Computed values

r²SCAN+U gives CaV2O4 (space group R3m) a ΔE_f of -2.67 eV atom⁻¹.
r²SCAN predicts that CaRhAl4Si2 (space group P4/mmm) has a ΔE_f of -0.57 eV atom⁻¹.
r²SCAN gives Ca3PbS4 (space group Pmmm) a ΔE_f of -2.00 eV atom⁻¹.
r²SCAN gives Ba2Pt (space group Fm-3m) a ΔE_f of -0.69 eV atom⁻¹.
r²SCAN+rVV10 gives Ga2Te2Se (space group Imm2) a ΔE_f of -0.47 eV atom⁻¹.
r²SCAN gives Mg4RhPtIn2 (space group P-6m2) a ΔE_f of -0.51 eV atom⁻¹.
r²SCAN gives Y4BiN3 (space group P63/mmc) a ΔE_f of -1.62 eV atom⁻¹.
r²SCAN+rVV10 gives PtGeS3 (space group C2/m) a ΔE_f of -0.44 eV atom⁻¹.